DFT results

Within r²SCANh, LuMgHf2O5N (P21) is found to have a theoretical band gap Eg of 5.14 eV.
Hf3Co4Al (P4/mmm) was studied in DFT-r2SCAN, where its theoretical band gap Eg equals 0.00 eV.
AgAlS2 (P-4m2) was studied in DFT-HSE06, where its theoretical band gap Eg equals 2.70 eV. In experiments on AgAlS2 (chalcopyrite, I-42d), the band gap is 3.13 eV.
Sc4BN5 (Cmc21) was studied in DFT-r2SCAN, where its theoretical band gap Eg equals 0.48 eV.
Within r²SCAN+U, GaAlGeO5 (P2/m) (no spin) is found to have a theoretical band gap Eg of 3.40 eV.
Within DFT-HSE06, Ca2Fe6O11 (R-3m) is found to have a theoretical band gap Eg of 4.12 eV.
Sc4Ge4NO2F27 (P1) (start: HSE06) was studied in GW (G0W0 from HSE06), where its theoretical band gap Eg equals 5.25 eV.
LiUVO6 (P21/c) was studied in DFT-r2SCAN, where its theoretical band gap Eg equals 2.40 eV.
Within DFT-HSE06, Ga2IrO6 (P321) is found to have a theoretical band gap Eg of 1.65 eV.
Within DFT-HSE06, AuTiO3 (Cmmm) is found to have a theoretical band gap Eg of 0.00 eV.
AgAuIn3AsTe4 (C2) was studied in G0W0 with spin-orbit coupling, where its theoretical band gap Eg equals 0.92 eV.
Within r²SCAN+U, Li2V3O5 (C2/m) is found to have a theoretical band gap Eg of 0.00 eV.